| Formula | Symmetry | Case | Theory | Result |
|---|---|---|---|---|
| Ba2V3O9 | P21 | Rh substituting for V (site 2 of 3), 1 in 6 | SOGGA11-X | calculated widest band gap in the vicinity of the Fermi level 4.999 eV; calculated electronic gap between occupied and empty levels 4.999 eV; total spin moment per cell 2 μ_B; largest on-site spin moment 1.011 μ_B |
| Pt3TeS4Se | - | neutral V_S (site 2 of 2) in a sheet, supercell of 36 atoms | HSE06 hybrid DFT | calculated widest band gap in the vicinity of the Fermi level 1.314 eV; calculated electronic gap between occupied and empty levels 1.314 eV |